DFT results

crystal; symmetry; case; functional; result
trigonal C6 Cr1 Mo3 Ta2; P3m1; point defect B_C (site 1 of 6), 1 in 24; DFT-PBEsol; density of states within about 0.4 eV of the Fermi level 0.473 states/eV per atom
monoclinic C3 Cr2 La2; C2/m; point defect Mo_Cr, 1 in 8; DFT-PBEsol; substitution energy 0.2 eV